DFT results

formula  system  functional  remark  result
InGaZnO4 (R3m) with Al on 25% of the Zn sites (3.1×10²¹ cm⁻³)  crystal with Ga and Zn in separate layers, periodic array of neutral dopants, at the undoped r2SCAN lattice, no spin-orbit coupling  LAK on r2SCAN geometries  the same calculation in HSE06 missed its lab check  electron conductivity effective mass 0.650 m_e; intraband plasma frequency 2.55 eV
N at the Σ9 (111)/(-1-15)[1-10] asymmetric tilt grain boundary in fcc Cu  one solute atom per 1.00 nm²  PBEsol  only its sign in r2SCAN was checked against measurements  solute-induced change in the work of separation per solute atom in the Rice-Wang model, solute staying where cleavage leaves it (negative = embrittling) -0.21 eV
a-InZnO (In:Zn = 2:1)  Zn atom (with a share of the trapped electrons; neighbours O at 1.98, 2.00 and 2.09 Å; nearest metal In at 2.58 Å; 1.82 Å from the defect) at an O vacancy (charge 0; the missing O was bonded to 3 In and 1 Zn; nearest metals In at 1.7 Å, Zn at 1.8 Å, In at 2.2 Å, In at 3.0 Å and In at 3.3 Å)  HSE06 ΔSCF on r2SCAN geometries  not checked against measurements; a learned potential made the glass; it may ionize in a larger cell  Zn 2p core-level binding energy shift relative to the Zn average in the defect-free film -0.19 eV
hydroxylated MgO(111), with 13.1 bridging OH per nm²  band of the symmetric Si-C stretch of CH3 bonded to Si (one mode per cell) at the reacting site after the step O-H* + SiMe3(NMe2) → O-SiMe3* + HNMe2, cell covering 0.9 square nanometres  PBEsol  such values missed their lab check in r2SCAN+rVV10; the product may have lower forms  harmonic vibrational frequency 602 cm-1